r2SCAN+rVV10 predicts that an isolated sheet of Sb2STe2 [R3m, rhombohedral] (1-layer) (remark: doubtful) has an E_vac − E_VBM of 4.97 eV.
PBE0@PBE gives Se_N in a sheet of BN (1 in every 16 substituted) (remark: doubtful) an E_vac − E_VBM of 3.63 eV.